GGA-PBEsol predicts that Sc on Ni's site in Ni (space group Fm-3m) has a site-projected magnetic moment at the solute, μ_solute of -0.1 Bohr magnetons and a defect-induced change in total magnetic moment of -3.3 Bohr magnetons.
GGA-PBEsol predicts that Rh_Co in alpha-Co has a site-projected magnetic moment at the solute, μ_solute of 0.6 Bohr magnetons and a defect-induced change in total magnetic moment of -0.8 Bohr magnetons.
GGA-PBEsol gives Mn on Nb's site in Nb (space group Im-3m) a site-projected magnetic moment at the solute, μ_solute of 0.0 Bohr magnetons and a defect-induced change in total magnetic moment of 0.0 Bohr magnetons.
RPBE predicts that Mn on Rh's site in Rh (space group Fm-3m) has a site-projected magnetic moment at the solute, μ_solute of 3.2 Bohr magnetons and a defect-induced change in total magnetic moment of 2.1 Bohr magnetons.